First-principles data

## ZnEu2BaO5 [Pnma, #62]
HSEsol results
calculated energy gap: 3.15 eV

## LiNO3 [R-3c, #167]
DFT (PBE) results
cell volume per atom: 10.1 Å^3/atom